formula; system; theory; shortest tantalum bond at the most stable domain-wall position [angstrom]; Bader atomic charge of Ta in the minimum-energy configuration at the domain wall [e]; smallest Ta bond length, lower-energy domain [angstrom]; net Bader charge of Ta in the lower-energy domain [e]
Ta on the Al site at the 180° domain boundary on the (10-10) plane in wurtzite AlN; zigzag inversion domain boundary (IDB*), charge state q = +2, one defect per 185 Å² of wall; r2SCAN+rVV10; 1.92; 2.54; 1.94; 2.54